Calculated properties

gas-phase reaction CrO2(OiPr)2 → CrO2(OiPr) + OiPr / r2SCAN-D4//PBE0-D3(BJ) (remark: not checked against measurements) / enthalpy of bond dissociation at 298 K: 335.5 kJ/mol